crystal & symmetry & functional & me* [m0] \\
\hline
ordered Ga0.125Al0.875N & P4/mmm & DFT (PBEsol) & 0.68 \\
AgNa3O2 & R-3m & DFT (PBEsol) & 0.77 \\
2H-AlP & - & WC & 0.32 \\
GeN4Si2 & R3m & GFN1-xTB (tight binding) & 0.60 \\